First-principles data

Ag$_2$HgSiTeS$_3$ (space group Cm, No. 8); G0W0 with spin-orbit coupling; calculated E$_{gap}$ 1.20 eV